Simulation summary

LiScSeTe in P3m1 | PET-MAD-S 1.6 (machine-learned potential) | G<sub>H</sub> 13.28 GPa | VRH-averaged elastic modulus E 35.74 GPa | C11 79.64 GPa | C12 22.58 GPa | C13 21.42 GPa | C33 60.89 GPa
monoclinic CaInLiS<sub>3</sub> in C2/m | PET-MAD-S 1.6 (machine-learned potential) | G<sub>H</sub> 34.02 GPa | VRH-averaged elastic modulus E 86.12 GPa | Voigt-Reuss-Hill Poisson ratio ν<sub>VRH</sub> 0.266 | longitudinal sound velocity v<sub>l</sub> (polycrystalline) 5.481 km s⁻¹ | S-wave velocity of the polycrystalline material 3.096 km s⁻¹ | Debye temperature derived from elastic moduli 376.9 K
tetragonal PdCuMg<sub>2</sub> in P4/mmm | PET-OMAD-S (machine-learned potential) | G<sub>H</sub> 30.15 GPa | VRH-averaged elastic modulus E 80.80 GPa | C11 146.8 GPa | C12 26.57 GPa | C13 78.27 GPa | C33 97.80 GPa
NaLuTe2 in R-3m | PET-OMAD-S+D3(BJ) (machine-learned potential) | G<sub>H</sub> 19.05 GPa | VRH-averaged elastic modulus E 48.52 GPa | C11 65.64 GPa | C12 19.11 GPa | C13 23.98 GPa | C33 56.16 GPa
trigonal BaCaAu<sub>2</sub>P<sub>2</sub> in P-3m1 | DFT-PBEsol | G<sub>H</sub> 38.17 GPa | VRH-averaged elastic modulus E 97.37 GPa | C11 154.7 GPa | C12 57.45 GPa | C13 44.57 GPa | C33 83.16 GPa
trigonal In<sub>2</sub>Ga<sub>4</sub>P<sub>3</sub>Sb<sub>3</sub> in P3m1 | DFT-PBEsol | G<sub>H</sub> 32.28 GPa | VRH-averaged elastic modulus E 81.99 GPa | C11 107.7 GPa | C12 39.72 GPa | C13 30.03 GPa | C33 120.0 GPa
rock-salt SnSe in Fm-3m | DFT (LDA) | G<sub>H</sub> 32.77 GPa | VRH-averaged elastic modulus E 83.87 GPa | C11 159.5 GPa | C12 15.42 GPa | C44 18.11 GPa | Voigt-Reuss-Hill Poisson ratio ν<sub>VRH</sub> 0.280 [experiment: SnSe (Pnma): shear modulus 9.7 GPa (ultrasonic pulse echo); SnSe (α, Pnma): Young's modulus 39 GPa, Poisson's ratio 0.22]
tetragonal PtNi<sub>2</sub>Al in I-4m2 | MACE-MPA-0 (machine-learned potential) | G<sub>H</sub> 69.66 GPa | VRH-averaged elastic modulus E 186.8 GPa | C11 262.0 GPa | C12 154.6 GPa | C13 173.8 GPa | C33 231.8 GPa
BaGeF6 in R-3m | DFT-PBEsol | G<sub>H</sub> 26.02 GPa | VRH-averaged elastic modulus E 67.97 GPa | C11 95.81 GPa | C12 42.78 GPa | C13 31.00 GPa
rhombohedral CsK<sub>2</sub>InCl<sub>6</sub> in R3 | DFT (LDA) | G<sub>H</sub> 5.16 GPa | VRH-averaged elastic modulus E 14.22 GPa | C11 30.56 GPa | C12 21.14 GPa | C13 14.95 GPa
monoclinic InGaSe<sub>2</sub>I<sub>2</sub> in Cm | PET-OMat-S+D3(BJ) (machine-learned potential) | G<sub>H</sub> 7.30 GPa | VRH-averaged elastic modulus E 18.92 GPa | Voigt-Reuss-Hill Poisson ratio ν<sub>VRH</sub> 0.296
Hf3SnO8 in P-43m | DFT-r2SCAN | G<sub>H</sub> 47.81 GPa | VRH-averaged elastic modulus E 134.7 GPa | C11 353.4 GPa | C12 191.6 GPa | C44 33.12 GPa
orthorhombic Be<sub>4</sub>ZrTi in Immm | PET-MAD-S 1.6 (machine-learned potential) | G<sub>H</sub> 75.53 GPa | VRH-averaged elastic modulus E 181.5 GPa | Voigt-Reuss-Hill Poisson ratio ν<sub>VRH</sub> 0.201 | longitudinal sound velocity v<sub>l</sub> (polycrystalline) 7.259 km s⁻¹ | S-wave velocity of the polycrystalline material 4.439 km s⁻¹ | Debye temperature derived from elastic moduli 626.3 K
Mg2ZnAl in P63/mmc | PET-OMat-S (machine-learned potential) | G<sub>H</sub> 16.79 GPa | VRH-averaged elastic modulus E 45.21 GPa | C11 78.16 GPa | C12 54.37 GPa | C13 27.80 GPa | C33 71.15 GPa
La2GeTiO6 in R-3 | DFT-PBEsol | G<sub>H</sub> 36.48 GPa | VRH-averaged elastic modulus E 99.54 GPa | C11 227.1 GPa | C12 122.5 GPa | C13 63.43 GPa
tetragonal LaZnSn<sub>2</sub> in P4/nmm | SevenNet-0 (machine-learned potential) | G<sub>H</sub> 9.69 GPa | VRH-averaged elastic modulus E 27.27 GPa | C11 72.20 GPa | C12 49.48 GPa | C13 41.48 GPa | C33 49.78 GPa
monoclinic Na<sub>3</sub>TaSeS<sub>3</sub> in Cm | DFT-PBEsol | G<sub>H</sub> 5.17 GPa | VRH-averaged elastic modulus E 14.43 GPa | highest zone-center phonon frequency of the computed cell 425.1 cm^-1 | formation energy referenced to the I-42m phases of Na<sub>3</sub>TaS<sub>4</sub> and Na<sub>3</sub>TaSe<sub>4</sub> -0.171 meV per atom | Voigt-Reuss-Hill Poisson ratio ν<sub>VRH</sub> 0.395 | longitudinal sound velocity v<sub>l</sub> (polycrystalline) 3.113 km s⁻¹
ScGa2N3 in Imm2 | PET-OMat-S (machine-learned potential) | G<sub>H</sub> 64.56 GPa | VRH-averaged elastic modulus E 169.6 GPa | Voigt-Reuss-Hill Poisson ratio ν<sub>VRH</sub> 0.313 | longitudinal sound velocity v<sub>l</sub> (polycrystalline) 6.942 km s⁻¹ | S-wave velocity of the polycrystalline material 3.620 km s⁻¹ | Debye temperature derived from elastic moduli 516.6 K
InPSnS in R3m | PET-OMat-S (machine-learned potential) | G<sub>H</sub> 13.02 GPa | VRH-averaged elastic modulus E 34.39 GPa | C11 74.93 GPa | C12 55.59 GPa | C13 11.13 GPa | C33 32.45 GPa
tetragonal MoAl<sub>2</sub>Cu in P4/mmm | PET-OMat-S (machine-learned potential) | G<sub>H</sub> 42.81 GPa | VRH-averaged elastic modulus E 116.5 GPa | C11 202.9 GPa | C12 119.3 GPa | C13 118.6 GPa | C33 149.4 GPa
cubic Ba<sub>2</sub>TiMnO<sub>6</sub> in Fm-3m | HISS (remark: not the ground state) | G<sub>H</sub> 132.1 GPa | VRH-averaged elastic modulus E 324.1 GPa | C11 334.4 GPa | C12 129.9 GPa | C44 156.7 GPa | maximum spin magnetic moment on a single atom 2.795 μB
Ga4TeSe3 in Pm | PET-OMAD-S+D3(BJ) (machine-learned potential) | G<sub>H</sub> 20.93 GPa | VRH-averaged elastic modulus E 52.63 GPa | highest zone-center phonon frequency of the computed cell 300.4 cm^-1 | formation energy referenced to the R3m phases of GaSe and GaTe 15.97 meV per atom | Voigt-Reuss-Hill Poisson ratio ν<sub>VRH</sub> 0.257
cubic Sc<sub>4</sub>SbAs<sub>3</sub> in Pm-3m | DFT (LDA) | G<sub>H</sub> 53.51 GPa | VRH-averaged elastic modulus E 134.4 GPa | highest zone-center phonon frequency of the computed cell 303.5 cm^-1 | formation energy referenced to the Fm-3m phases of ScSb and ScAs 50.73 meV per atom | Voigt-Reuss-Hill Poisson ratio ν<sub>VRH</sub> 0.256 | longitudinal sound velocity v<sub>l</sub> (polycrystalline) 5.514 km s⁻¹
rhombohedral Pb<sub>3</sub>SnSTe<sub>3</sub> in R3m | PET-MAD-S 1.6 (machine-learned potential) | G<sub>H</sub> 22.79 GPa | VRH-averaged elastic modulus E 57.89 GPa | C11 70.63 GPa | C12 22.76 GPa | C13 32.43 GPa | C33 61.07 GPa
monoclinic Cu<sub>2</sub>ZnGeSeS<sub>2</sub>Te in Cm | PET-MAD-S 1.6 (machine-learned potential) | G<sub>H</sub> 29.17 GPa | VRH-averaged elastic modulus E 76.24 GPa | highest zone-center phonon frequency of the computed cell 306.9 cm^-1 | formation energy referenced to the Cm phases of Cu<sub>2</sub>ZnGeS<sub>3</sub>Te and Cu<sub>2</sub>ZnGeSe<sub>3</sub>Te 7.686 meV per atom | Voigt-Reuss-Hill Poisson ratio ν<sub>VRH</sub> 0.307 | longitudinal sound velocity v<sub>l</sub> (polycrystalline) 4.486 km s⁻¹
tetragonal Nb<sub>3</sub>MoRu<sub>2</sub> in P4/mmm | HSE12s | G<sub>H</sub> 116.2 GPa | VRH-averaged elastic modulus E 302.9 GPa | C11 471.8 GPa | C12 160.3 GPa | C13 148.1 GPa | C33 458.2 GPa
trigonal Zr<sub>2</sub>PtS<sub>3</sub>Se<sub>3</sub> in P3m1 | rVV10 | G<sub>H</sub> 25.23 GPa | VRH-averaged elastic modulus E 62.75 GPa | C11 129.2 GPa | C12 32.42 GPa | C13 16.00 GPa
Zr3C2 in R-3c | PET-OMAD-S (machine-learned potential) | G<sub>H</sub> 80.44 GPa | VRH-averaged elastic modulus E 207.2 GPa | C11 266.9 GPa | C12 128.0 GPa | C13 93.42 GPa | C33 300.4 GPa
rhombohedral potassium hexafluorotantalate(V) (KTaF<sub>6</sub>) in R-3 | DFT-r2SCAN | G<sub>H</sub> 5.38 GPa | VRH-averaged elastic modulus E 14.47 GPa | C11 23.51 GPa | C12 8.26 GPa | C13 14.82 GPa
La2RhAu in Amm2 | PET-MAD-S 1.6 (machine-learned potential) | G<sub>H</sub> 16.61 GPa | VRH-averaged elastic modulus E 45.70 GPa | Voigt-Reuss-Hill Poisson ratio ν<sub>VRH</sub> 0.376 | longitudinal sound velocity v<sub>l</sub> (polycrystalline) 2.974 km s⁻¹ | S-wave velocity of the polycrystalline material 1.325 km s⁻¹ | Debye temperature derived from elastic moduli 151.5 K
Zn6S3SeTe2 in P3m1 | PET-OMAD-S (machine-learned potential) | G<sub>H</sub> 27.45 GPa | VRH-averaged elastic modulus E 71.72 GPa | C11 98.84 GPa | C12 46.21 GPa | C13 36.76 GPa | C33 118.2 GPa
Ta2W5 in R-3m | PET-OMAD-S (machine-learned potential) | G<sub>H</sub> 98.49 GPa | VRH-averaged elastic modulus E 262.3 GPa | C11 392.4 GPa | C12 196.0 GPa | C13 194.0 GPa | C33 387.0 GPa